First-principles data

Q: What does r2SCAN molecular dynamics give for the recoil ejection of H from the surface of HF-treated Si(110) (starting termination of one H per top Si, uptake of 4.8 HF per nm²) (4.338 eV H recoil perpendicular to and away from the surface, site 0.05 Å below the outermost atom, 1 H–Si surface bond, cell area 1.25 nm², 0 K, one run)?
A: The kinetic energy of H along the surface normal at t = 1.93 fs is 3.51 eV, the kinetic energy of H along the surface normal at t = 4.21 fs is 2.05 eV, the kinetic energy of H along the surface normal at t = 7.24 fs is 0.95 eV, the kinetic energy of H along the surface normal at t = 11.22 fs is 0.49 eV and the kinetic energy of H along the surface normal at t = 17.9 fs is 0.25 eV.

Q: What does r2SCAN molecular dynamics give for the recoil ejection of H from the surface of rearranged form of bare monoclinic HfO2(001), then modified (added HCl: 0.9 per nm²) (PKA: outermost H with 1 H–O bond to the surface, E_PKA = 5.566 eV, direction: outward normal, cell: 1.06 nm², temperature: 0 K, one trajectory)?
A: The kinetic energy of H along the surface normal at t = 1.82 fs is 3.04 eV, the kinetic energy of H along the surface normal at t = 4.69 fs is 0.92 eV, the kinetic energy of H along the surface normal at t = 9.85 fs is 0.31 eV and the kinetic energy of H along the surface normal at t = 17.45 fs is 0.21 eV.